## monoclinic tantalum niobium molybdenum silicide (TaNbMoSi6) [No. 3]
PET-OMat-S (machine-learned potential) results
incompressibility: 187 GPa